Calculated properties

PbSnCa₈O₁₀ (space group P4)
functional: HSE06
remark: doubtful: it includes the strain energy of another functional's geometry
formation energy referenced to the I4 phases of Ca₄PbO₅ and Ca₄SnO₅: 1.672 meV per atom